DFT results

Formula & Space group & Case & Method & Remark & ΔE_sub [eV] \\
\hline
D022 vanadium trialuminide & - & Ga_Al (site 1 of 2), 1 in 27 & BEEF-vdW & - & 0.17 \\
SrCuZn3 & #15 & K_Sr, 1 in 6 & r²SCAN & - & 1.59 \\
HfRh6Ge3P & #187 & Ga_Ge, 1 in 9 & PBEsol & - & 0.03 \\
SrPd2Al & #166 & Ca_Sr, 1 in 8 & PBEsol & - & 0.03 \\
Ga6AlAs4Sb3 & #1 & P_As (site 2 of 4), 1 in 8 & HSE06 & - & 0.03 \\
Ti3Mn8Al & #156 & vanadium substituting for titanium (next to 3 Al, 12 Mn and 1 Ti), 1 in 9 & PET-OMAD-S (machine-learned potential) & - & 0.53 \\
Li4CuNBr2 & Immm & Te substituting for Br, 1 in 10 & HSE06 & doubtful: it includes the strain energy of another functional's geometry & 2.13 \\
pyrochlore Y2V2O7 & - & Ta_V, 1 in 8 & HSE06 & doubtful: it includes the strain energy of another functional's geometry & -1.55 \\
L12 TaRh3 & - & Pt_Ta, 1 in 8 & r²SCAN+SOC & - & 3.11 \\
Ga2S2Te & #109 & Sn_Te, 1 in 6 & LDA & doubtful: it includes the strain energy of another functional's geometry & 1.77 \\
NiAl2 & #139 & Si_Al (10-fold site), 1 in 20 & MACE-MPA-0 (machine-learned potential) & - & 0.02 \\
CoPt4Ni3Si8 & #6 & Au_Pt (site 1 of 4), 1 in 8 & rev-vdW-DF2 & doubtful: it includes the strain energy of another functional's geometry & 1.75 \\
Pt8In2P & #65 & Ge_In, 1 in 6 & HSE06 & doubtful: it includes the strain energy of another functional's geometry & 0.67 \\
NbPt9Ga2 & #123 & Ge_Ga, 1 in 4 & PET-OMAD-S (machine-learned potential) & - & 0.76 \\
In4Al2P5As & #25 & Pb_Al (site 1 of 2), 1 in 4 & PET-OMat-S (machine-learned potential) & - & 1.87 \\
A15 Ti3Pt & - & Re_Ti, 1 in 24 & r²SCAN & - & -0.26 \\
scheelite-type calcium tungstate & - & Bi_Ca, 1 in 8 & GAM & doubtful: it includes the strain energy of another functional's geometry & 5.98 \\
MoAl12 & Im-3 & Be substituting for Al, 1 in 48 & PBEsol & doubtful & 0.81 \\
MgCr5Se8 & #119 & S_Se (next to 4 Cr), 1 in 16 & PBEsol & - & -0.30 \\
Ge2SSe & #156 & Cl_S (site 1 of 3), 1 in 12 & LDA & doubtful: it includes the strain energy of another functional's geometry & 0.37 \\
Sr2Bi2O5 & #62 & Cd_Bi (site 2 of 2), 1 in 8 & r²SCAN+D3(BJ)-ATM & - & 2.50 \\
cubic zinc sulfide & - & Si_S, 1 in 16 & r²SCAN & - & 5.11 \\
cadmium selenide & #225 & Bi_Se, 1 in 16 & r²SCAN & - & 2.60 \\
Ti8C4N3O & R-3m & B substituting for C (site 1 of 2), 1 in 8 & r²SCAN & - & 1.24 \\
BaMnAl3 & Pm-3m & La substituting for Ba, 1 in 8 & mBEEF & doubtful: it includes the strain energy of another functional's geometry & -0.94 \\
HfSnS4 & #74 & Al_Hf, 1 in 4 & optB88-vdW & doubtful: it includes the strain energy of another functional's geometry & 2.77 \\
Ca2AgAl7 & #99 & Pb_Ag, 1 in 4 & r²SCAN+SOC & doubtful & 0.96 \\
NiSi2 & Fm-3m & Rh substituting for Si, 1 in 32 & PBEsol & doubtful & -1.31 \\
TaPd6Al & #123 & In_Pd (next to 4 Al and 8 Pd), 1 in 24 & r²SCAN & - & 0.90 \\
Hg5SSeTe3 & #8 & Cl_Te (site 3 of 3), 1 in 9 & HSE06 & doubtful: it includes the strain energy of another functional's geometry & -0.46 \\
RuIrCuAl & P4mm & Ag substituting for Cu, 1 in 8 & vdW-DF2 & doubtful: it includes the strain energy of another functional's geometry & 1.44 \\
TiMoS2Se2 & #156 & Br_S (next to 3 Ti), 1 in 8 & LDA & - & -0.35 \\